DFT (PBEsol) predicts that WTa$_{2}$ [I4/mmm] has a N(E) within ~0.2 eV of E$_{F}$ of 0.911 states/eV per atom, a ⟨v$_{F}$⟩ of 5.473 10⁵ m/s, a G$_{H}$ of 66.86 GPa, a modulus of elasticity (Hill average) of 183.6 GPa, an elastic stiffness c11 of 352.2 GPa and an elastic stiffness c12 of 183.4 GPa.

TM predicts that Cu2NiPbO4 [P2/m] (remark: not the ground state; doubtful: it includes the strain energy of another functional's geometry) has a formation energy of -0.7 eV/atom.